DFT results

Lu2Cu3Al [P63/mmc] was studied in r²SCAN, where its density equals 9.49 g/cm³, its energy above competing phases equals 23 meV/atom, its cohesive energy equals 4.34 eV/atom and its states at Fermi level equals 0.48 per eV per atom.
CaIn2S4 [Imma] was studied in HSE06, where its calculated band gap equals 1.38 eV. Experimentally, CaIn2S4 (Fd-3m) has a band gap of 1.98 eV.